Computed values

| crystal | symmetry | system | method | remark | result |
|---|---|---|---|---|---|
| Sc7As2Te2 | Imm2 | neutral Te interstitial, 33 atoms per supercell, pure elements as reference | TM | doubtful: it includes the strain energy of another functional's geometry | energy of formation -0.3 eV |
| WCrFeAl | F-43m | - | PBEsol | - | total magnetic moment per atom 0.2 μB/atom |
| ZrCoSiGe | R3m | As substitutional on Si, As doping level: 12.5% | BEEF-vdW | - | density of electronic states g(E) within roughly 0.4 eV on either side of the Fermi level 0.577 states/eV per atom |
| HfAg | - | (001) film, about 13 Å thick | r2SCAN | - | density of electronic states g(E) within roughly 0.2 eV on either side of the Fermi level 0.857 states/eV per atom |